At the harmonic transition-state theory on optB88-vdW//rev-vdW-DF2 level, the H-transfer step from adsorbed CH3CHC(O)CHCHC to the Rh(211) surface, CH3CHC(O)CHCHC* → CH2CHC(O)CHCHC* + H* (remark: the same calculation in rev-vdW-DF2 missed its lab check on barriers) shows a log10 of the forward rate constant in s⁻¹ (200 °C) of 9.5, a log10 of the forward rate constant in s⁻¹ (300 °C) of 10.0, a log10 of the forward rate constant in s⁻¹ (400 °C) of 10.4 and a log10 of the backward rate constant in s⁻¹ (300 °C, per site at unit coverages) of 6.4. According to harmonic transition-state theory on RPBE//rev-vdW-DF2, the reaction BC* → B* + C* on Si-terminated tetragonal MoSi2(112) (remark: the saddle has no imaginary mode on a rigid slab; the surface itself rearranges) has a log10 of the forward rate constant in s⁻¹ (200 °C) of -7.1, a log10 of the forward rate constant in s⁻¹ (300 °C) of -3.6 and a log10 of the forward rate constant in s⁻¹ (400 °C) of -1.1. At the harmonic transition-state theory on rev-vdW-DF2 level, the H-transfer step from adsorbed NH2NH to the Ir(111) surface, NH2NH* → NHNH* + H* (remark: this method missed its lab check on barriers) shows a log10 of the forward rate constant in s⁻¹ (200 °C) of 4.2, a log10 of the forward rate constant in s⁻¹ (300 °C) of 5.8, a log10 of the forward rate constant in s⁻¹ (400 °C) of 7.0 and a log10 of the backward rate constant in s⁻¹ (300 °C, per site at unit coverages) of 5.8. At the harmonic transition-state theory on optB88-vdW//rev-vdW-DF2 level, CHCHCHCHCC* decomposition to CCHCHCHCC* + H* over Mo/N-terminated β-Mo2N(001) (remark: the same calculation in rev-vdW-DF2 missed its lab check on barriers) shows a log10 of the forward rate constant in s⁻¹ (200 °C) of 8.3, a log10 of the forward rate constant in s⁻¹ (300 °C) of 9.2, a log10 of the forward rate constant in s⁻¹ (400 °C) of 9.9 and a log10 of the backward rate constant in s⁻¹ (300 °C, per site at unit coverages) of 5.7. According to harmonic transition-state theory on r²SCAN+rVV10//rev-vdW-DF2, the reaction Mo((CH3)3CN)2(N(CH3)2)2* → Mo((CH3)3CN)2(N(CH3)2)* + N(CH3)2* on Mo(110) precovered with 4.6 H per nm² (1.75 nm² cell) (remark: the same calculation in rev-vdW-DF2 missed its lab check on clean surfaces' barriers; may be too fast, as any rise to the separated fragments isn't counted) has a log10 of the forward rate constant in s⁻¹ (200 °C) of 5.6, a log10 of the forward rate constant in s⁻¹ (300 °C) of 7.0, a log10 of the forward rate constant in s⁻¹ (400 °C) of 7.9 and a log10 of the reaction probability per collision from the gas (300 °C, if the layer doesn't block it) of 0.0. According to harmonic transition-state theory on rev-vdW-DF2, the reaction Ru(Me-amd)2(CO)2* + H* → Ru(Me-amd)(CO)2* + HMe-amd* on Ru(0001) (HMe-amd: N,N'-dimethylacetamidine, Me-amd: N,N'-dimethylacetamidinate) (remark: this method missed its lab check on barriers; the saddle is only one stage's, and another may be higher; DFT didn't follow the whole path) has a log10 of the forward rate constant in s⁻¹ (200 °C, per site at unit coverages) of 6.2, a log10 of the forward rate constant in s⁻¹ (300 °C, per site at unit coverages) of 7.6, a log10 of the forward rate constant in s⁻¹ (400 °C, per site at unit coverages) of 8.6 and a log10 of the backward rate constant in s⁻¹ (300 °C, per site at unit coverages) of -2.0. According to harmonic transition-state theory on optB88-vdW//rev-vdW-DF2, the reaction Si2H6* → 2 SiH3* on Si-terminated CoSi2(111) precovered with 3.6 CO per nm² (1.12 nm² cell) (remark: the same calculation in rev-vdW-DF2 missed its lab check on clean surfaces' barriers) has a log10 of the forward rate constant in s⁻¹ (200 °C) of -2.1, a log10 of the forward rate constant in s⁻¹ (300 °C) of 0.2, a log10 of the forward rate constant in s⁻¹ (400 °C) of 1.9, a log10 of the backward rate constant in s⁻¹ (300 °C, per site at unit coverages) of -4.1 and a log10 of the reaction probability per collision from the gas (300 °C, if the layer doesn't block it) of -10.9. According to harmonic transition-state theory on r²SCAN+rVV10//rev-vdW-DF2, cleavage of hydrogen from surface-bound HCO, with CO and H both staying adsorbed, on Al3Ta(110) terminated by aluminum (remark: the same calculation in rev-vdW-DF2 missed its lab check on barriers) has a log10 of the forward rate constant in s⁻¹ (200 °C) of 2.4, a log10 of the forward rate constant in s⁻¹ (300 °C) of 4.4, a log10 of the forward rate constant in s⁻¹ (400 °C) of 5.8 and a log10 of the backward rate constant in s⁻¹ (300 °C, per site at unit coverages) of 6.2.